compound, space group, case, functional, ionization potential [eV]
Pb3Sn2SeTe4, Imm2, "(100) surface, 8.9 Å film", HISS, 4.84